DFT results

- Mg5VO6 (space group C2/m): BEEF-vdW largest spin moment on one atom 2.592 μB
- La8Si5As (space group I-4): DFT (PBEsol) density of states within about 0.4 eV of the Fermi level 0.675 states/eV per atom
- Cs5HF4 (space group I4/m), (110) surface, 13.4 Å film: optPBE-vdW (remark: doubtful: it includes the strain energy of another functional's geometry) surface energy 0.3 J/m2
- InAu₂ (space group I4/mmm), substitutional Cu impurity at the Au site (Cu_Au), 1 of 18 replaced: hybrid DFT (HSE06) substitution energy 0.2 eV
- VAg₂BaSeS₃ (space group P1): SevenNet-l3i5 (machine-learned potential) elastic Debye temperature 172.7 K
- CdSn6ZnO8 (space group Pm), neutral Sn vacancy (site 2 of 6), 32-atom cell: HSE06+D3(BJ) density of states within about 0.4 eV of the Fermi level 0.050 states/eV per atom
- Mo₈VNbSi₆ (space group C2), neutral Si vacancy (Vac_Si) (next to 8 Mo and 2 Si), 32-atom supercell, elemental reference states: hybrid DFT (HSE06) (remark: doubtful: it includes the strain energy of another functional's geometry) formation energy 2.6 eV
- BaRh2F12 (space group P-1), neutral F vacancy (site 5 of 6), 30-atom cell: HSE06+D3(BJ) (remark: doubtful) calculated widest gap near the Fermi level 1.390 eV
- Pt₄CoFe₃ (space group P4/mmm): DFT (r2SCAN) net magnetic moment 1.6 μB/atom
- Au₃Zr₂Mg, (101) thin film, thickness ≈ 12 Å, indexed as {301} in the underlying tetragonal cell, Cu substituted for the outermost Au: HISS calculated band gap 0.0 eV
- Hg2Zn3Se2S2Te (space group Pm): DFT (r2SCAN) mean distance from Se to its 4 nearest neighbours 2.576 Å, mean distance from S to its 4 nearest neighbours 2.486 Å
- Ti₈Si₂C₃N (space group Cm): DFT (r2SCAN) density of states within about 0.4 eV of the Fermi level 0.441 states/eV per atom, energy of mixing from Ti4SiN2 and Ti4SiC2 in the Cmcm structure -7.064 meV/atom